Formula  Space group  System  Functional  Remark  Result
ordered GaTe0.5S0.5  Pmn21, no. 31  -  DFT-PBE  doubtful  mean electronic dielectric constant ε∞ 9.337; n_avg (long-wavelength limit, mean over directions) 3.056
ordered Si0.5Ge0.5  P21, no. 4  -  Tersoff (force field)  -  ΔE_mix vs. P43212 Ge and P43212 Si 25.24 meV/atom
Sb8Se6TeS5  -  sheet  DFT (LDA)  -  electron affinity (EA) 4.69 eV
BeCoNiGe (beryllium cobalt nickel germanide)  F-43m, no. 216  -  MACE-MPA-0 (machine-learned potential)  without LO-TO splitting  highest phonon wavenumber at q = 0 (without LO–TO splitting) 322 cm^-1
TiSnO4 (titanium tin oxide)  Pmn21, no. 31  (100) facet, 7.7 Å thin film  PBEsol+U  -  ionization energy 5.98 eV
Li2CuO2 (lithium copper oxide)  C2/m, no. 12  Fe_Cu, substitution level 1/5  DFT (LDA)  doubtful  density of states within about 0.4 eV of the Fermi energy 0.454 states/eV per atom; DOS spin polarization near EF -17.48 %
ordered Sn0.5Si0.5O2  C2221, no. 20  -  DFT-PBEsol  -  formation energy per atom -2.05 eV/atom
CsCuO (cesium copper oxide)  Cmcm, no. 63  (100) facet, 11.8 Å thin film  DFT-PBEsol  -  ionization energy 2.25 eV
Sc2InAlN4  P3m1  (11-20) surface, 8.7 Å film  HSEsol  -  electron affinity (EA) 2.70 eV
ordered Cs0.5Li0.5Br  P4/nmm, no. 129  (100) facet, 13.1 Å thin film  PBE+D3  -  ionization energy 5.98 eV
beta-GaS  -  sheet, N = 3 layers  PBE+D3(BJ)  -  mean distance to the closest neighbouring atom 2.341 Å; out-of-plane distance between the outermost atoms 20.06 Å; average spacing between adjacent layers 7.710 Å
TaW2  Fmmm  (001) surface, 13.5 Å film  DFT-PBEsol  -  E_surf 3.50 J m-2
Zr4Ni3PdSn4  P-43m  -  DFT-r2SCAN  -  hole effective mass (harmonic mean over directions) 0.520 m_0; isotropic shear modulus μ (Hill approximation) 75.04 GPa; E_VRH 189.0 GPa; maximum zone-centre vibrational frequency of the computational cell 228.9 cm^-1; excess enthalpy over a mechanical mixture of F-43m ZrNiSn and F-43m ZrPdSn 8.770 meV/atom; Voigt-Reuss-Hill Poisson ratio ν_VRH 0.259
SrHfO3  Pnma  (001) surface, 11.5 Å film  DFT-r2SCAN  -  ionization energy 6.01 eV
Ni  -  (111) film, thickness of about 12 Å, with substitution of the outermost Ni by Fe  DFT-PBEsol  -  net magnetization 1.29 μB/atom
MgCdZnTe3  P63mc  (10-10) surface, 11.6 Å film  DFT-PBEsol  -  electron affinity (EA) 3.77 eV
ZnHg5Te6 (zinc mercury telluride)  P1, no. 1  -  DFT-PBEsol  -  volume per atom 29.2 Å^3/atom
ordered Ba0.5Ca0.5F2  R-3m, no. 166  (11-20) facet, 10.3 Å thin film  DFT-PBEsol  -  electron affinity (EA) 0.80 eV
BN  P-6m2  sheet, 2 layers  rev-vdW-DF2  -  cleavage energy Ecl 0.38 J m-2
InGaSSe  P3m1, no. 156  sheet, layer number N = 1  HSE06@PBE  -  theoretical electronic band gap 2.19 eV
Th2CeO6  Immm  (001) surface, 17.5 Å film  r2SCAN+D4  -  ionization energy 4.63 eV
Sn3GeTeS3Se4  -  sheet  DFT-r2SCAN  doubtful: it includes the strain energy of another functional's geometry  enthalpy of mixing from the two-dimensional end members Sn3GeS4Se4 and Sn3GeTe4Se4 of the same structure type -7.856 meV/atom
TiVS4 (titanium vanadium sulfide)  P2/m, no. 10  sheet, layer number N = 1  PBE+D3(BJ)  doubtful  net magnetization 0.08 μB/atom
ZrMoN2 (zirconium molybdenum nitride)  P-6m2, no. 187  -  MACE-MPA-0 (machine-learned potential)  doubtful: it relaxed to a cell whose proportions differ from the given one's by over 8%  lowest q = 0 optical phonon frequency ν_opt (minus sign if imaginary) -87.74 cm^-1